Computed values

crystal  symmetry  case  functional  remark  ΔE relative to the Pmn21 configuration [meV per atom]
TiMg₂SiN₄  Pm  -  DFT-HSE06  -  25.81
SnPb₃S₄  P4/mmm  chemically ordered, P4/mmm  vdW-DF3-opt2  doubtful: it includes the strain energy of another functional's geometry  -4.416
MgHF  Cmmm  -  DFT-HSE06  -  4.735